Simulation summary

1. oxidation of the Si-H bond of SiH(NH2)2-H (H-rich nitride or polysilazane cluster model) by H2O2(aq), 3 additional explicit water molecules, 1 M etchant, stepwise oxidation: ωB97M-V/C-PCM//B3LYP-D4 (remark: this method missed its lab check) Gibbs energy of the reactant complex relative to the separated reactants (25 °C) 22.5 kJ/mol, Gibbs energy of the first transition state relative to the separated reactants (Si-O forms and 2 H transfers, 25 °C) 69.6 kJ/mol, Gibbs energy of the first intermediate relative to the separated reactants (adduct, 25 °C) 59.3 kJ/mol, Gibbs energy of the second intermediate relative to the separated reactants (adduct, 25 °C) -9.3 kJ/mol, Gibbs energy of the third transition state relative to the separated reactants (Si-O forms and H transfer, 25 °C) 53.0 kJ/mol, Gibbs energy of the third intermediate relative to the separated reactants (adduct, 25 °C) 31.7 kJ/mol